Calculated properties

At the r2SCAN+rVV10//rev-vdW-DF2 level, (CH3)2NNH2* → N(CH3)2* + NH2* on the Mo(110) surface with 1.7 PhEt nm⁻² preadsorbed (1.75 nm² cell, PhEt: ethylbenzene) (remark: the same calculation in rev-vdW-DF2 missed its lab check on clean surfaces' barriers; the search may have missed a lower arrangement of the layer; the clean surface's cell may differ in width) shows a coverage-induced shift of the transition-state energy from its clean-surface value, both relative to the gas phase of 0.60 eV.
At the r2SCAN+rVV10//rev-vdW-DF2 level, the elementary step HCOOH* ⟶ HCOO* + H* on a Ru(0001) surface precovered with 2,3-dimethylbutadiene at 1.3 nm⁻² (1.59 nm² cell, dmbd: 2,3-dimethylbutadiene) (remark: the same calculation in rev-vdW-DF2 missed its lab check on clean surfaces' barriers; the clean surface's cell may differ in width) shows a coverage-induced shift of the transition-state energy from its clean-surface value, both relative to the gas phase of -0.06 eV.